{"formula": "pristine Al(111)", "case": "ordered monolayer of the alkyne C10H18 (R-C≡CH → RCC* + ½ H2, R = octyl), 4.15 molecules per nm², 2 per cell", "xc": "rev-vdW-DF2", "remark": "this kind of calculation missed its lab check; such changes were mostly too negative; a thicker slab binds a little more weakly", "ΔWF upon coating [eV]": -1.22}